NaZnAl2N3 in Pmn21 by r2SCAN → volume 11.9 Å^3/atom
Nb5N2 in P21 by r2SCAN → volume 14.2 Å^3/atom
TaFe3 (110) in Cmcm by r2SCAN → specific surface energy 2.66 J m⁻²
SnSb2Se3S in Pm by r²SCAN+rVV10 → volume 27.0 Å^3/atom
Lu2RuO6 in C2/c by HSE06 → ΔE_f -2.36 eV per atom
K2NaNi3O6 in P-1 by r2SCAN → maximum local moment m_max 0.71 μB, saturation magnetization 0.00 T, energy change from FM to the most stable non-FM ordering -21.8 meV per magnetic atom
NaN3 in R-3m by derived from G₀W₀@HSE06 → G0W0 correction to the HSE06 band gap 2.97 eV
CuBS2 (210) in Pna21 by r2SCAN (remark: may be polar) → specific surface energy 0.48 J m⁻²
Ni(BF4)F2 in P-1 by r²SCAN+U (remark: the magnetic order is undecided) → net magnetization 0.12 μ_B/atom
LiCdBi in F-43m by r²SCAN+rVV10 → calculated band gap 0.00 eV
SnSiF in P2/c by r²SCAN+rVV10 → volume 20.7 Å^3/atom
ScSb3S6 in C2/m by r²SCAN+rVV10 → calculated direct band gap 1.17 eV
Co15Ni2Pd in P-62m by r2SCAN → G 93 GPa, Young modulus 244 GPa
BiInO3 in Pnma by r2SCAN → ρ_calc 8.99 g/cm³, energy relative to competing phases 36 meV/atom, E_coh 4.17 eV per atom
CsKCoH3 in Cmcm by r2SCAN → ρ_calc 3.16 g/cm³, energy relative to competing phases 237 meV/atom, E_coh 2.23 eV per atom
MoMnGe in Pnma by r2SCAN → ΔE_f -0.13 eV per atom
BaMgSn2Se6 in P-1 by r2SCAN → net magnetization 0.00 μ_B/atom
Cs2SrCdI6 in I4/m by HSE06 → calculated direct band gap 3.38 eV
GeRu2O5 in P21 by r2SCAN → maximum local moment m_max 1.07 μB, saturation magnetization 0.04 T, abs((N_↑ − N_↓)/(N_↑ + N_↓)) at E_F 18 %, energy change from FM to the most stable non-FM ordering -80 meV per magnetic atom
LiBaLaTeS2 in Pnma by r2SCAN → ρ_calc 4.78 g/cm³, energy relative to competing phases 75 meV/atom, E_coh 4.68 eV per atom
Mn2Fe5GaN8 (100) in I4/mmm by r2SCAN → vacuum work function 5.04 eV
BiCu2O2(PO4) in Pnma by HSE06 → calculated direct band gap 3.72 eV
Nb3Pd in Pm-3n by r2SCAN → G 76 GPa, Young modulus 202 GPa
CoFeSc2GaO7 in P63mc by r²SCAN+U → ρ_calc 4.73 g/cm³, energy relative to competing phases 39 meV/atom
NiMo6Te6 in C2/m by r²SCAN+rVV10 → ΔE_f -0.21 eV per atom
Zn3BN3 in P63/m by r2SCAN → calculated direct band gap 1.75 eV
SrCa4Si2 in Pbam by r2SCAN → ρ_calc 2.26 g/cm³, energy relative to competing phases 166 meV/atom, E_coh 3.08 eV per atom, density of states at the Fermi energy 0.15 per eV per atom
HfOs3B (110) in Pm-3m by PBEsol → vacuum work function 4.82 eV
V2MoO6 in P21/c by r²SCAN+U → G 117 GPa, Young modulus 301 GPa
Nb4MnFeGe in P2/m by r2SCAN → volume 15.7 Å^3/atom
CrAgAl2 in P-3m1 by r2SCAN (remark: the magnetic order is undecided) → net magnetization 0.00 μ_B/atom
Bi2ZnTiO6 in Cm by r²SCAN+D4 → ρ_calc 6.43 g/cm³